Calculated properties

Formula & Space group & Case & Method & Remark & Result \\
\hline
MgZn2SSe2 & I-4m2, #119 & (100)-oriented surface, thickness t = 4.0 Å & HSE06 hybrid DFT & - & ionization potential 6.67 eV \\
MgYAu2 & P63/mmc, #194 & cadmium substituting for magnesium, sublattice concentration 1/8 & r2SCAN meta-GGA & - & substitution energy 0.38 eV \\
Mg8LaSb6 & R-3, #148 & lead substituting for antimony, sublattice concentration 1/12 & PET-OMAD-S (machine-learned potential) & - & substitution energy 1.00 eV \\
MgCe2Cu2 & P4/mbm, #127 & silver substituting for magnesium, sublattice concentration 1/6 & DFT (PBEsol) & - & density of states within about 0.4 eV of the Fermi level 3.535 states/eV per atom; spin polarisation near the Fermi level 24.22 %; largest spin moment on one atom 0.307 μB \\
MgZrN2 & Pnma, #62 & (001)-oriented surface, thickness t = 11.1 Å & DFT (PBEsol) & - & ionization potential 3.71 eV \\
Tl2InTiCl6 & R-3, #148 & - & DFT (PBEsol) & - & bulk modulus 15 GPa \\
3C-SiC & F-43m, #216 & vanadium substituting for silicon, V doping level: 3.7% & PBEsol+DMFT & - & largest lasting moment of a d shell in the paramagnet 0.998 μB; largest instantaneous moment of a d shell 1.812 μB \\
BaLaAu4 & P6/mmm, #191 & - & DFT (PBEsol) & - & formation energy -0.74 eV per atom \\
YSc4CuS8 & R3m & neutral S vacancy (next to 4 Sc), 28-atom cell, from the pure elements & r2SCAN+D3(BJ)-ATM & - & formation energy 5.07 eV \\
KLaTi2O6 & P4/mmm, #123 & nitrogen substituting for oxygen (site 3 of 3), sublattice concentration 1/24 & vdW-DF & - & net spin moment of the cell 1 μB; largest spin moment on one atom 0.673 μB \\
CoPt5 & Cmmm, #65 & (010)-oriented surface, thickness t = 17.4 Å & N12 & - & net magnetic moment 0.56 μB per atom \\
ordered Mg0.4Hg0.2Zn0.4Se & Cm, #8 & neutral zinc vacancy defect (site 1 of 2), calculated in a cell of 30 atoms & SOGGA & doubtful: the moment doesn't fit the electron count, so bands are partly filled on this k-mesh & net spin moment of the cell 1.555 μB; largest spin moment on one atom 0.192 μB \\